Calculated properties

CsSnSe3 in P-1, Sb on Se's site, site 2i at 0.19 0.62 0.61
functional: r2SCAN+rVV10 with HSE06 band edges
transition level above valence band (+1/0): 1.08 eV
transition level below conduction band (+1/0): 0.81 eV
transition level above valence band (0/-1): 1.47 eV
transition level below conduction band (0/-1): 0.42 eV